Calculated properties

According to r²SCAN+rVV10, Br1 Ge1 H1 O1 (P$\bar{1}$) has a magnetic moment of 0.00 μB/atom.
At the Slack's formula on r²SCAN+rVV10's elastic constants level, Ca4 Se3 Te1 (R3m) shows a lattice thermal conductivity at 300 K by Slack's formula of 0.1 W/(m K).